PBEsol run on orthorhombic NaSi2N3 (1 1 0) surface in Cmc2_1, thickness t = 4.8 Å finished: electron affinity = 1.44 eV
PBEsol run on TiSi2, (001) film, about 11 Å thick, with Hf for the outermost Ti finished: E_vac − E_F = 3.58 eV